We ran r²SCAN on Ca2CdRbCsO4 (Cm) and found that its average of the 4 shortest interatomic distances from the Ca site is 2.255 Å.

When ZnCdCa2Se2S2 (C2) is calculated with r²SCAN, the average of the 4 shortest interatomic distances from the Ca site is 2.752 Å.

When CaBeSe2 (Cm) is calculated with r²SCAN, the average of the 4 shortest interatomic distances from the Ca site is 2.900 Å.

When ZnCdCaTe2Se (C2) is calculated with r²SCAN, the average of the 4 shortest interatomic distances from the Ca site is 2.974 Å.